Simulation summary

Compound & Space group & Case & Method & Remark & Result \\
\hline
Na$_{4}$AgF$_{5}$ & No. 71 & v$_{\mathrm{Na}}$ center, 4i site, fractional coordinates 0, 0, 0.4, growth regime where this defect forms most readily & r2SCAN with HSE06 band edges & further charges may be stable; Its formation energy is below zero at every Fermi level, so either the crystal takes up this defect in bulk, or a competing phase that would limit it isn't listed & ΔE$_{f}$(q = 0) with the Fermi energy at the VBM -0.72 eV; ΔE$_{f}$(q = -1) with the Fermi energy at the VBM 1.10 eV \\
Hf$_{3}$TiO$_{8}$ & No. 2 & v$_{\mathrm{Ti}}$ center & HSE06 & further charges may be stable & (+/0) level relative to the valence band maximum 0.62 eV; (+/0) level's depth below the conduction band minimum 4.04 eV; (0/4-) level relative to the valence band maximum 2.07 eV; (0/4-) level's depth below the conduction band minimum 2.60 eV \\
GeNb$_{3}$Te$_{6}$ & No. 62 & - & r2SCAN+rVV10 & - & calculated E$_{g}$ (1L) 0.00 eV \\
Zn2Si2SbAs3 & C2 & Tb on Zn's site & HSE06 & 4f levels left out & (+/0) level relative to the valence band maximum 1.27 eV; (+/0) level's depth below the conduction band minimum 0.11 eV; (0/-) level relative to the valence band maximum 1.35 eV; (0/-) level's depth below the conduction band minimum 0.03 eV \\